| formula | space group | system | method | remark | result |
|---|---|---|---|---|---|
| C$_2$GaMn$_4$Zn | P$\bar{6}$m2 | - | rev-vdW-DF2 | doubtful: the result may owe much to the strain of another method's geometry | maximum site-projected spin moment 2.161 μB |
| BaGeNi | P4/nmm | - | r2SCAN | - | unit cell dimension a 4.132 Å; lattice constant c 9.869 Å; density ρ 5.294 g/cc; mean NN distance 2.691 Å; closest atom–atom distance 2.353 Å |
| O$_4$TiV | Pmma | (001) slab, 9.4 Å thin film | BEEF-vdW | - | vacuum work function 5.16 eV |
| ZnCP2 | I-42d | - | PET-OMAD-S (machine-learned potential) | - | E$_{form}$ 0.59 eV/atom |